DFT results

CoMoNb2 (space group Fm-3m), (110)-oriented surface, 8.8 Å film
functional: optPBE-vdW
remark: doubtful: it includes the strain energy of another functional's geometry
γ_surf: 2.37 J/m²

ClNU (space group P4/nmm), (100)-oriented surface, 3.8 Å film
functional: HISS
remark: doubtful: it includes the strain energy of another functional's geometry
γ_surf: 0.32 J/m²

CaGePt (space group P21/c), (001)-oriented surface, 10.5 Å film
functional: r²SCAN+SOC
remark: doubtful: it includes the strain energy of another functional's geometry
γ_surf: 1.38 J/m²

Sc4C2F (space group R-3m), (11-20) surface, 8.2 Å film
functional: DFT (PBEsol)
γ_surf: 1.81 J/m²

Ca3Pt4Ga2 (space group C2/m), (110) surface, 7.8 Å film
functional: DFT (LDA)
remark: doubtful: it includes the strain energy of another functional's geometry
γ_surf: 1.24 J/m²

Al3Ni5 (space group Pbam), (100)-oriented surface, 4.9 Å film
functional: hybrid DFT (HSE06)
remark: doubtful: it includes the strain energy of another functional's geometry
γ_surf: 2.29 J/m²

CoW (space group R-3m), (11-20)-oriented surface, 5.4 Å film
functional: EAM (force field)
γ_surf: 2.53 J/m²

Cu7Ni2 (space group P-31m), (10-10)-oriented surface, 3.7 Å film
functional: DFT (PBEsol)
γ_surf: 2.20 J/m²

CoNi2Pd (space group R3m), (11-20)-oriented surface, 3.8 Å film
functional: PET-OMat-S (machine-learned potential)
γ_surf: 2.00 J/m²

Sr2P (space group R-3m), (11-20) surface, 8.9 Å film
functional: DFT (r2SCAN)
γ_surf: 0.61 J/m²

BaCuScSe3 (space group P21/m), (010)-oriented surface, 4.0 Å film
functional: DFT (PBEsol)
γ_surf: 0.49 J/m²

CuNbPt (space group P-6m2), (11-20)-oriented surface, 4.3 Å film
functional: DFT (LDA)
remark: doubtful: it includes the strain energy of another functional's geometry
γ_surf: 2.71 J/m²

Cd2STe (space group R3m), (11-20) surface, 6.5 Å film
functional: PET-MAD-S 1.6 (machine-learned potential)
γ_surf: 0.33 J/m²

AsCsH2 (space group Cm), (010)-oriented surface, 11.9 Å film
functional: WC
remark: doubtful: it includes the strain energy of another functional's geometry
γ_surf: 0.14 J/m²

FrLuSe2 (space group R-3m), (11-20) surface, 6.2 Å film
functional: HSE12s
remark: doubtful: it includes the strain energy of another functional's geometry
γ_surf: 0.52 J/m²

stannite Ag2CdGeSe4 (space group I-42m), (100) surface, 11.7 Å film
functional: DFT (PBEsol)
γ_surf: 0.50 J/m²

Ba2Bi2Mg (space group Cmc21), (100)-oriented surface, 5.0 Å film
functional: DFT (r2SCAN)
γ_surf: 0.54 J/m²

EuC2 (space group I4/mmm), (100) surface, 9.5 Å film
functional: MACE-MPA-0 (machine-learned potential)
γ_surf: 1.18 J/m²

CoMn2Zn (space group P4mm), (110)-oriented surface, 6.0 Å film
functional: DFT (r2SCAN)
remark: doubtful: it includes the strain energy of another functional's geometry
γ_surf: 1.60 J/m²

Y2ZrN3 (space group P-3m1), (10-10) surface, 8.7 Å film
functional: PET-OMat-S (machine-learned potential)
γ_surf: 1.94 J/m²

Co2Ni2Ru (space group C2/m), (100)-oriented surface, 3.6 Å film
functional: DFT (r2SCAN)
remark: doubtful: it includes the strain energy of another functional's geometry
γ_surf: 2.51 J/m²

LaSi2SrZn2 (space group P-3m1), (11-20)-oriented surface, 6.3 Å film
functional: PET-OMat-S (machine-learned potential)
γ_surf: 1.05 J/m²

Ga3NP2 (space group Imm2), (010)-oriented surface, 10.9 Å film
functional: PBEsol+D3(BJ)
remark: doubtful: it includes the strain energy of another functional's geometry
γ_surf: 1.21 J/m²

BeS4Zn3 (space group I-42m), (100)-oriented surface, 13.1 Å film
functional: hybrid DFT (HSE06)
γ_surf: 1.36 J/m²

SrRu2GeAs (space group I4mm), (100) surface, 6.3 Å film
functional: DFT (r2SCAN)
γ_surf: 1.63 J/m²

SrAg2GeS4 (space group I222), (001) surface, 7.6 Å film
functional: mBEEF
remark: doubtful: it includes the strain energy of another functional's geometry
γ_surf: 0.25 J/m²

IrNi2Sb6 (space group P-31m), (11-20)-oriented surface, 13.3 Å film
functional: DFT (PBEsol)
γ_surf: 1.18 J/m²

Ti3Rh4Au (space group R-3m), (10-10) surface, 3.8 Å film
functional: WC
remark: doubtful: it includes the strain energy of another functional's geometry
γ_surf: 2.35 J/m²

Mg5Au3 (space group I4/mcm), (100) surface, 10.6 Å film
functional: DFT (r2SCAN)
γ_surf: 1.14 J/m²

Ta5Co (space group Cmmm), (010) surface, 13.3 Å film
functional: DFT (r2SCAN)
γ_surf: 2.69 J/m²

TiTa2Ge2 (space group P4/mbm), (100) surface, 10.1 Å film
functional: DFT (r2SCAN)
γ_surf: 2.54 J/m²

BiMg5 (space group R32), (10-10)-oriented surface, 8.0 Å film
functional: hybrid DFT (HSE06)
remark: doubtful: it includes the strain energy of another functional's geometry
γ_surf: 0.56 J/m²